HfO2 (amorphous) contacted on both sides by Ti3AlC(001), Ti atom (bonded to 1 C at 2.15 Å, 2 O at 2.22 to 2.28 Å and 2 Al at 2.93 to 3.14 Å; bonded to the added O; in the electrode's outer plane) at interstitial O (1.2 Å outside the electrode's outer plane) in a stack by r²SCAN (remark: one small model of the interface; includes a wider rearrangement of the stack; the stack's own moments are left out) -> ground-state net Bader charge on the titanium atom 1.19 e
monoclinic HfO2, Lu–Ti defect pair (Lu_Hf–Ti_Hf), charge -1, atom: Ti with 7 O at 1.83 to 2.41 Å, part of the defect by r²SCAN -> net Bader charge on Ti in the ground state 2.31 e
IrSi (space group Pnma), Ti migration by the interstitial mechanism, axes b < a < c by r²SCAN -> titanium Bader net charge in the minimum-energy state 1.61 e, local magnetic moment on Ti in the most stable configuration 0 μB, defect relaxation volume in the ground state 23.2 Å^3, shortest Ti-Ir distance in the lowest-energy state 2.55 Å, shortest Ti-Si distance in the lowest-energy state 2.62 Å
clean anatase TiO2(101), surface Ti atom (bonded to 5 O, and to Cl of the adsorbate; 0.8 Å below the adsorbate-free surface's top heavy atom; one of 3 alike) beside intact adsorbed TiCl4, coverage 0.86 per nm² by r²SCAN on r²SCAN+rVV10 geometries (remark: less sure, as electrons probably drifted into a level that the hole pulls down) -> Bader charge on core-ionised Ti, counting the hole's positive charge 2.05 e